According to r2SCAN, Co8Al7W in Cmmm (middle pair) has a density of states within about 0.4 eV of the Fermi energy of 0.408 states/eV per atom, a spin polarisation in the vicinity of the Fermi level of 44.50 %, a total spin magnetic moment of the cell of 7.668 Bohr magnetons, a highest spin magnetic moment among all atomic sites of 0.780 Bohr magnetons and a defect–defect interaction energy (negative if attractive) of -0.412 eV.

At the MS1 level, cadmium replacing zinc (Cd_{Zn}) in SrMgZn in P-6m2 (1 in 12) shows a density of states within about 0.4 eV of the Fermi energy of 0.715 states/eV per atom.

According to HSE06, cadmium replacing mercury (Cd_{Hg}) in Mg2HgS3 in Fdd2 (25% Cd) has a unit cell dimension a of 8.113 Å, a cell parameter along the b axis of 24.34 Å, a unit-cell parameter c of 11.50 Å, an average bond length at the dopant site (4 nearest neighbors) of 2.545 Å and a relative variation of the volume per atom of -0.124 %.

According to r²SCAN+SOC, a neutral yttrium-on-magnesium antisite (Y_{Mg}) in Mg3Y3PtGa2 in P31m (27-atom cell) has a density of states within about 0.4 eV of the Fermi energy of 0.595 states/eV per atom.